DFT results

## WBi2O6 [C2/m], -1.5% uniaxial strain along [010]
r²SCAN results
maximum distance from W to its first-shell neighbors: 2.202 angstrom
⟨ε_⊥⟩: 0.583 %

## WCa3O6 [P21/c], +1.2% uniaxial strain along [100]
r²SCAN results
maximum distance from W to its first-shell neighbors: 1.943 angstrom
⟨ε_⊥⟩: -0.334 %

## ordered W0.75Mo0.25SeTe [Pm], -3% biaxial strain in the (001) plane
r2SCAN+D3(BJ) results
maximum distance from W to its first-shell neighbors: 2.813 angstrom
relative change in the (001) interplanar spacing: 2.610 %

## CoPt2W [Cmcm], at 2 GPa
GGA-PBEsol results
maximum distance from W to its first-shell neighbors: 2.797 angstrom
dilatation ΔV/V: -0.646 %

## WO3 [Pbcn]
HSE06 results
maximum distance from W to its first-shell neighbors: 2.134 angstrom

## W2Mo2Ni [P1], +0.75% biaxial strain in the (001) plane
r²SCAN results
maximum distance from W to its first-shell neighbors: 3.228 angstrom
relative change in the (001) interplanar spacing: -0.970 %

## orthorhombic WP, -0.75% uniaxial strain along [010]
r²SCAN results
maximum distance from W to its first-shell neighbors: 2.555 angstrom
⟨ε_⊥⟩: 0.177 %

## Pt4Ru4Mo4W3Ta [Immm], -3% biaxial strain in the (001) plane
r²SCAN results
maximum distance from W to its first-shell neighbors: 2.778 angstrom
relative change in the (001) interplanar spacing: 2.771 %

## ordered Mo0.5W0.5Ge2 [Cmmm]
r²SCAN results
maximum distance from W to its first-shell neighbors: 2.768 angstrom